| Formula | Space group | Case | Functional | Surface energy per unit area [J m-2] |
|---|---|---|---|---|
| Sc6As2S | C2/m | (0 1 0) slab, top layer Sc6As2S, then Sc6As2S | r2SCAN | 1.40 |
| MnHfSb2O8 | Cmmm | (1 3 0) slab, top layer a half-occupied layer of Sb, then 2 O | r2SCAN+U | 0.96 |
| HfIr3 | Pm-3m | (1 0 0) slab, top layer a half-occupied layer of Ir, then HfIr | r2SCAN | 3.09 |
| Bi7O5F11 | C2 | (100) surface, ending in F over BiF | r2SCAN | 0.39 |
| BaN2 | C2/c | (1 0 -1) slab, top layer BaN2, then BaN2 | r2SCAN | 0.38 |
| CaTiTeO6 | P312 | (11-20) slab, top layer 2 O, then O | r2SCAN | 1.24 |
| Ti2CrPt | P4/mmm | (0 0 1) slab, top layer a half-occupied layer of Pt, then Ti | r2SCAN | 2.22 |
| RbAg3Te2 | C2/m | (0 0 1) slab, top layer Rb, then Te | r2SCAN+rVV10 | 0.33 |
| CoTiO3 | R-3 | (0001) surface, ending in Co over 3 O | r2SCAN+U | 0.96 |
| PdH | Fm-3m | (331) surface, ending in half a plane of H over Pd | r2SCAN | 0.90 |
| NiAs-type RhTe | - | (10-11) slab, top layer a half-occupied layer of Rh, then Te | r2SCAN | 0.42 |
| Sc6WO12 | R-3 | (11-20) slab, top layer Sc, then O, O, Sc and O | r2SCAN | 1.32 |
| HfRuIrGa | F-43m | (1 1 0) slab, top layer HfRuIrGa, then HfRuIrGa | r2SCAN | 2.35 |
| Cr2C | Pnnm | (0 1 0) slab, top layer Cr, then C | r2SCAN | 2.59 |
| ordered SbTe0.5Se2.5 | Cmcm | (1 0 0) slab, top layer a half-occupied layer of Sb2TeSe5, then Sb2TeSe5 | r2SCAN+rVV10 | 0.16 |
| MnFeGe | P-3m1 | (10-10) surface, ending in FeGe over 2 Mn | r2SCAN | 1.59 |
| NiPdAs | P-62m | (10-10) slab, top layer Pd, then As | r2SCAN | 1.05 |
| Gd2WO6 | P212121 | (120) surface, ending in half a plane of O over half a plane of O and O | r2SCAN | 0.98 |
| TiTa5C4 | C2/m | (1 0 0) slab, top layer Ta2C, then TiTaC2 | r2SCAN | 2.40 |
| Zn2Si2AsP3 | C2 | (0 0 1) slab, top layer a half-occupied layer of As, then Zn | r2SCAN | 1.01 |
| La3CuSiS7 | P6_3 | (11-20) slab, top layer La, then LaS | r2SCAN | 0.90 |
| Os4Al13 | C2/m | (001) surface, ending in half a plane of Al over Al and Al | r2SCAN | 1.69 |
| Ca5Zn3 | I4/mcm | (1 0 1) slab, top layer a half-occupied layer of Ca, then Ca and Zn | r2SCAN | 0.69 |
| suredaite (PbSnS3) | - | (1 0 0) slab, top layer Pb, then S (out of SnS), S, Sn (out of SnS), S, Pb and S | r2SCAN+rVV10 | 0.51 |
| Sr2NF | Fd-3m | (2 1 0) slab, top layer N (out of Sr2N2F2), then Sr, Sr2NF2 (out of Sr2N2F2) and Sr | r2SCAN | 0.89 |
| Sr2PdIrO6 | C2/m | (1 0 0) slab, top layer Sr, then O | r2SCAN | 1.24 |
| BaTi2O5 | Pnma | (010) surface, ending in BaTi2O5 over BaTi2O5 | r2SCAN | 0.84 |
| Ag3PdF8 | R-3m | (0001) slab, top layer 3 F, then F | r2SCAN | 0.25 |
| MnSnGeO6 | P42nm | (100) surface, ending in 2 O over O | r2SCAN+U | 1.26 |
| SrBi2O4 | C2/m | (2 0 1) slab, top layer Bi, then O | r2SCAN+rVV10 | 0.43 |
| Ba3YMnS6 | R-3c | (11-20) slab, top layer 2 Ba, then 2 S | r2SCAN+rVV10 | 0.65 |
| Ag2ZnFeF7 | Imma | (0 1 0) slab, top layer a half-occupied layer of F, then a half-occupied layer of AgZn, a half-occupied layer of F and 2 F | r2SCAN+U | 0.52 |